Calculated properties

wurtzite-type Al$_{0.75}$Sc$_{0.25}$N with charge-balanced vacancy concentrations of 4.17% on the cation sublattice and 4.17% on the N sublattice, unstressed single-domain crystal, disorder represented by a single Al$_{34}$Sc$_{12}$N$_{46}$ quasirandom cell by r²SCAN → piezoelectric constant e33 2.76 C/m², piezoelectric constant e31 -0.56 C/m², piezoelectric constant e15 -0.17 C/m², piezoelectric constant e31,f of a clamped film -2.27 C/m²